Simulation summary

[r2SCAN] Sr3LaTi4O12 (Im-3), (201) surface: surface energy γ = 1.56 J/m2